{"formula": "Ti₃C₂Ge", "sg": "P6₃/mmc", "xc": "rSCAN", "density of states within about 0.4 eV of the Fermi level [states/eV per atom]": 0.299}